DFT results

MoS2: monolayer MoS2 with 1 Ni and 3 O added, structure 9f0165 | PBEsol | energy from the start -4.25 eV